First-principles data

bilayer of GaSe-type GaInSe2 (Se-In-Ga-Se from the bottom) on ZrSe2 midway between AbC AccA and AbC BaaB stacking, site order bottom to top, uppercase = anion, coherently strained layers; rev-vdW-DF2 (remark: not checked against measurements); electrostatic potential difference (vacuum above minus vacuum below) 279.8 mV
wurtzite GaN, Rh on the Ga site (Rh_{Ga}), charge +1, spin 1/2, about C1 symmetry, nucleus: Ga with 4 N at 1.93 to 1.99 Å, 3.24 Å from the atom with the most spin; r2SCAN on HSE06 geometries (remark: the isotropic part lacks core polarization; in a test radical the isotropic part was over 25% off the all-electron value); Fermi contact term for ⁶⁹Ga 34.3 MHz; dipolar hyperfine coupling T(⁶⁹Ga) (A∥ = A_iso + 2T) 2.21 MHz
vacuum-separated ZrO2 (011) slab containing 8 cation layers and constructed from the monoclinic structure (space group P21/c), O-to-N exchange at 3:2, 1× per face per 38 Å² cell; one-shot HSE06 on r2SCAN+rVV10 orbitals and geometries (remark: not checked against measurements; the k-mesh can miss a band edge); E_vac − E_CBM(bulk) averaged over both faces 0.74 eV
rhombohedral Sb2Te3 (R-3m), Ni on Sb's site; r2SCAN+rVV10; d_min(Ni–Te), q = -1 2.71 Å; Δr(Ni) from the lattice site, q = -1 0.23 Å; d_min(Ni–Sb), q = -3 2.53 Å; Δr(Ni) from the lattice site, q = -3 2.59 Å
Ge-Ge oxidation step for SiGe in aqueous H2O2 (cluster model: Ge(SiH3)2(OH)-GeH3), one-step oxidation, [etchant] = 1 M, 3 extra explicit H2O; ωB97M-V/SMD//B3LYP-D4 (remark: this method missed its lab check); TS free energy vs. isolated reactants (2 new Ge-O bonds, Ge-Ge and O-O cleaved) at 25 °C 149.0 kJ mol⁻¹
intermediate in the aqueous cleavage of the Si-N bond of Si(OH)2F-NHSiH3 (a cluster model of silicon nitride) by two HF, 3 further explicit waters, etchant at 1 mol/L, its parts already together, associative path; at this point: adduct; B3LYP-D4/C-PCM; distance between the central Si and the leaving N 1.981 Å
monoclinic Ga2O3, complex formed by C on the O site and an O vacancy (C_{O}–V_{O}), O sites: CN = 3 to Ga, d_avg = 1.91 Å, and CN = 4 to Ga, d_avg = 2.01 Å, M = 1 μB (q = +1), 0 μB (q = 0), metastable at q = +1; HISS (remark: one charge is never the lowest (negative U); the host also self-traps holes; such barriers missed their lab check, and real ones can be far lower); Marcus hole-capture barrier, q = 0 0.43 eV
Y2O3(111) (bixbyite, hydroxylated, 3.1 bridging OH per nm²), reaction O-H* + O-Y(MeCp)2* → (O)2Y(MeCp)* + MeCpH (later ligand exchange; following O-H* + Y(MeCp)3 → O-Y(MeCp)2* + MeCpH; the grafted Y is bonded to one O and one OH of the surface), slab area 1.94 nm² per cell; r2SCAN+rVV10; vacuum-referenced highest occupied level of the reacted slab once any volatile product has desorbed -5.23 eV; energy of the slab's lowest unoccupied state relative to the vacuum level after reaction and removal of any gas-phase product -1.81 eV; shift in the cell's dipole toward the vacuum after the step and purge of any gaseous product, referenced to the pre-step surface -0.12 e Å
HfO2 (Pca21), Si on Hf's site next to a vacancy of O, charge -1, spin 1/2, on the O site with 3 Hf at a mean 2.10 Å, about C1 symmetry, nucleus: Si with 2 O at 1.74 to 1.75 Å, part of the defect and with the most spin; DD-PBE0 on HSE06 geometries (remark: the electron may be partly the host's own; the isotropic part lacks core polarization); A_iso(²⁹Si) -688 MHz; anisotropic HF interaction constant b for ²⁹Si (defined by A∥ = a + 2b) -59.5 MHz
F/NH-terminated β-Si3N4(0001) (6.0 F/nm², 6.0 NH/nm²), etch step H(g) → H (on the site's own Si), with the surface's N-Si parted (the first reaction of H• near the Si-N back bond (to *NH) of (*N)2(*NH)SiF), supercell cross-section 1.50 nm²; rev-vdW-DF2//r2SCAN+rVV10 (remark: not checked against measurements); E_ads of the reactant (negative if bound) -0.09 eV; energy of reaction (infinitely separated reactants to product) 0.91 eV
In-Zn-O in the amorphous phase (In:Zn at. ratio 2:1), O atom (bonded to 4 In; 3.95 Å from the defect) at interstitial H (charge +1; as a hydroxyl; nearest metals Zn at 2.4 Å, In at 2.8 Å, In at 2.8 Å, In at 2.9 Å and In at 3.2 Å); r2SCAN (remark: not checked against measurements; a learned potential made the glass; without the cell's charged background, about 0.2 eV higher per unit of positive charge; with the core hole its sign may differ); initial-state contribution to the O 1s binding energy shift from the average over O atoms in the defect-free film -0.12 eV; defect-induced initial-state shift in the O 1s binding energy of the same atom 0.07 eV
substitutional hydrogen on an oxygen site, H_O, in amorphous indium tungsten zinc oxide (In:W:Zn = 3:1:2), charge -1, with H bonded to W at 1.75 Å, In at 2.26 Å, In at 2.30 Å, In at 2.40 Å, and 2.34 Å from the nearest O; r2SCAN (remark: a learned potential made the glass; this method's wavenumbers just missed their lab check); ω_max of H (harmonic) 1746 cm^-1; net atomic charge of H from Bader analysis -0.45 e